{"formula": "Ru(0001)-(1×1)-H with H in fcc sites", "case": "reaction MoO2Cl2 → MoO2Cl* + Cl*, cell footprint 1.01 nm²", "xc": "r2SCAN+rVV10", "Bader charge of the reacting Ru atom at the transition state [e]": 0.30, "Bader charge of the reacting Mo atom at the transition state [e]": 2.26, "Bader charge of the reacting Cl atom at the transition state [e]": -0.48}